DFT results

* NaGe₂N₃ (space group No. 36): r2SCAN calculated Kane energy parameter of the lowest vertical band-to-band transition 2.98 eV